Computed values

formula  symmetry  system  method  E_vac − EF [eV]
ZnAg3Y4(110) surface  P4/mmm, #123  10.1 Å thick  DFT (r2SCAN)  3.39
Y6Zn5Al  Cmmm  (010) surface, 15.0 Å film  optPBE-vdW  3.71